high-temperature barium metasilicate, biaxial ε∥ = -3.6%, (100) plane
functional: r2SCAN
CBM effective mass: 0.43 m_e

stannic sulfide [R-3m]
functional: r2SCAN+rVV10
theoretical density: 4.375 g/cm3
avg. NN distance rNN: 2.572 angstrom
cell parameter a: 3.662 angstrom
length of lattice vector c: 35.85 angstrom
average nearest-neighbor distance at the 6-coordinate Sn site: 2.572 angstrom
lab value: SnS2 (berndtite (beta), P-3m1): density 4.46 g/cm³

C12H10Cl2CdN2O4 [P-1]
functional: DD-RSH-CAM
calculated Eg: 6.03 eV

zirconium silicon telluride, 2D slab, uniaxial strain of +3% parallel to the shortest primitive vector
functional: PBEsol
workfunction: 4.79 eV

Rb3AlF6 [I4/m]
functional: GW (G₀W₀@HSE06)
calculated Eg^dir: 10.76 eV

LaAuIn5 [P4/mmm]
functional: BEEF-vdW
mean atomic volume: 27.2 Å3/atom

CrNi2In [Pm-3m]
functional: MACE-MPA-0 (machine-learned potential)
remark: without LO-TO splitting
highest phonon wavenumber at q = 0 (without LO–TO splitting): 272 cm^-1

wolframite-type magnesium wolframate [P2/c], biaxial ε∥ = +1%, (001) plane
functional: r2SCAN+rVV10
CBM effective mass: 2.11 m_e